Computed values

* Ti4InSnC2 [P-6m2], (11-20) surface, 6.2 Å film: r²SCAN density of states within about 0.2 eV of the Fermi level 0.745 states/eV per atom